| formula | case | theory | remark | formation energy in charge state +1 [eV] |
|---|---|---|---|---|
| chlorine-on-oxygen substitutional defect in amorphous indium-gallium-zinc oxide (In:Ga:Zn molar ratio of 5:1:6) | at an O site originally bonded to Zn at 1.90 Å, Zn at 1.93 Å, In at 2.09 Å, Fermi level at the conduction band minimum, against ½Cl2 and ½O2 | HISS | a learned potential made the glass; not checked against measurements; one site in one model; includes a lasting rearrangement of the glass | 1.35 |